* CdZnTe2 (space group R3m, No. 160), (0001) in-plane biaxial strain of +1%: GLLB-SC effective mass of electrons 0.08 m_e
* BiScS3, 2D sheet: LDA CBM depth below vacuum 4.7 eV
* ErSi2 (space group P6/mmm, No. 191), uniaxially strained by +2% along [0001]: MACE-MPA-0 (machine-learned potential) energy difference ΔE with respect to the unstrained lattice 2.842 meV atom⁻¹, uniaxial stress (tension positive) 2.406 GPa
* SnGe3 (space group R3m, No. 160): r2SCAN lattice parameter a 4.179 Å, c-axis length 20.50 Å, D_calc 5.408 g cm⁻³, avg. NN distance rNN 2.510 Å, smallest first-neighbour distance of germanium 2.456 Å, longest Ge bond length in the first coordination shell 2.653 Å